[r²SCAN] NbIrCo in P63/mmc (remark: without LO-TO splitting): highest Γ-point phonon frequency = 247 cm^-1